First-principles data

C on Si's site near the interface of nitrided SiO2 on the polar faces of 4H-SiC, 0.9 Å into the amorphous SiO2 from interface 2, the C face, (000-1), of 4H-SiC against nitrided SiO2, at a site bonded to 1 C + 3 O; TASK (remark: one site in one model; shallow levels aren't counted; includes a wider rearrangement of the stack); most stable charge state from the VBM to the CBM of 4H-SiC: 0.00 e